Calculated properties

Calculations on Mg2La2Cu2Si3Ge (space group C2, #5) (fixed Mg2La2Ag2Si3Ge cell) with PBEsol yield a softest optical mode frequency at q = 0 (negative if unstable) of 73.08 cm⁻¹.
Calculations on HfSnS4 (space group P-3m1, #164) (+0.5% isotropic strain within the (0001) plane) with r2SCAN+D3(BJ) yield a calculated minimum direct band gap of 2.075 eV.
Calculations on ScRhCuSi (space group F-43m, #216) with PET-OMAD-S (machine-learned potential) (remark: without LO-TO splitting) yield a top zone-centre optical mode of 290 cm⁻¹.
With SevenNet-0 (machine-learned potential), we obtain for orthorhombic perovskite YInO3 a Debye temperature derived from elastic moduli of 407.2 K.
Calculations on ZnCd3C4N8 (space group R-3m, #166) with AM05 (remark: doubtful: it includes the strain energy of another functional's geometry) yield an E_mix (ref. CdCN2 and ZnCN2, both R-3m) of 12.75 meV/atom.
Calculations on TaMo4 (space group I4/m, #87) (+3.6% isotropic strain within the (001) plane) with HSEsol (remark: without LO-TO splitting) yield a top zone-centre optical mode of 246 cm⁻¹.
With LDA, we obtain for Mg2HfTiN4 (space group P2/m, #10) a directional harmonic mean hole mass ⟨1/m_h*⟩⁻¹ of 0.422 m₀.
Calculations on Au3Pd2 (space group Immm, #71) with PBEsol yield an E_f of -0.09 eV atom⁻¹.
With HSE06, we obtain for FeRh4Ge3 (space group P4/mmm, #123) a volume per atom of 13.8 Å^3/atom.
With HSE06, we obtain for L21 VMn2Si (7.5 GPa) an average DOS within approximately ±0.2 eV of the Fermi level of 0.534 states/eV per atom and an average band velocity magnitude at E_F of 3.716 10⁵ m/s.
Calculations on BaSrCu3O5 (space group Amm2, #38) (-3% isotropic strain within the (001) plane) with MACE-MPA-0 (machine-learned potential) yield an energy difference ΔE with respect to the unstrained lattice of 12.74 meV/atom and an average in-plane normal stress (+ tensile, − compressive) of -0.654 GPa.
Calculations on delafossite ScCuO2 (space group R-3m) with N12 yield a softest optical mode frequency at q = 0 (negative if unstable) of 129.0 cm⁻¹.
Calculations on MgScPt (space group Cmcm) (-4.5% biaxial strain in the (001) plane) with r2SCAN+SOC yield a calculated band gap of 0.00 eV.
With r2SCAN, we obtain for AgPd3AuSn (space group P1, #1) (remark: doubtful) an E_mix (ref. Ag4AuSn and Pd4AuSn, both C2) of -32.33 meV/atom.
Calculations on BaSrPb (space group F-43m, #216) with HSE06 yield a calculated minimum direct band gap of 0.683 eV and a directional harmonic mean hole mass ⟨1/m_h*⟩⁻¹ of 0.511 m₀.
With PET-MAD-S 1.6 (machine-learned potential), we obtain for ordered Rb0.8Cs0.2H (space group R-3m, #166) an E_f of -0.24 eV atom⁻¹.
With TM, we obtain for ZrTiAg (space group I4mm, #107) (+1% [100] uniaxial strain) an average DOS within approximately ±0.2 eV of the Fermi level of 0.622 states/eV per atom, an average band velocity magnitude at E_F of 3.371 10⁵ m/s, an energy difference ΔE with respect to the unstrained lattice of 0.472 meV/atom and a stress along the uniaxial loading direction (positive for tension) of 1.057 GPa.
Calculations on Zr2PN (space group P4/mmm, #123) with PET-OMAD-S (machine-learned potential) yield a volume per atom of 15.0 Å^3/atom.
Calculations on Rb2O (space group R-3m, #166) with PBEsol yield an energy per atom referenced to the Fm-3m structure of 17.77 meV/atom.
Calculations on TaO (space group R-3m) (on the lattice of VO) with rev-vdW-DF2 yield a softest optical mode frequency at q = 0 (negative if unstable) of 427.7 cm⁻¹.
Calculations on YAgSSe (space group Cmm2, #35) with LDA+SOC yield an electron effective mass of 0.28 m₀.
Calculations on MoS3 (space group Imma, #74) (+2% biaxial strain in (001), no Poisson relaxation) with GFN1-xTB (tight binding) (remark: without LO-TO splitting) yield a top zone-centre optical mode of 399 cm⁻¹.
With r2SCAN, we obtain for In4BN4Sb (space group R3m, #160) (3 GPa) a crystallographic density D_x of 6.697 g/cc, a nearest-neighbor distance averaged over all atoms of 2.086 Å and an average of the 4 shortest interatomic distances from the N site of 2.074 Å.
Calculations on ZrTiGeSi3 (space group C2, #5) with HSE06 yield a calculated band gap of 0.00 eV.